## Ga<sub>2</sub>CuPd<sub>3</sub> in P4/mmm, (110) surface, 8.9 Å slab
HSE06 results
calculated band gap: 0.0 eV